Computed values

We ran DFT (PBEsol) on Ni5PtMn2 in P4/mmm and found that its DOS near E_F (about ±0.2 eV) is 1.008 states/eV per atom, its near-E_F spin polarization is 10.29 % and its maximum local spin moment is 3.127 μ_B.
We ran revPBE on ordered Ge0.25Si0.75O2 in Pmmm and found that its calculated energy gap is 3.85 eV.